Computed values

When a neutral C vacancy in ScAlCO (P63mc) (32-atom cell, from the pure elements) is calculated with DFT (PBEsol), the defect formation energy is 2.51 eV.

When a (11-20)-oriented trigonal As2 Co1 Ni1 surface (P-3m1, no. 164) (7.2 Å thick layer) is calculated with DFT (PBE), the specific surface energy is 0.98 J/m².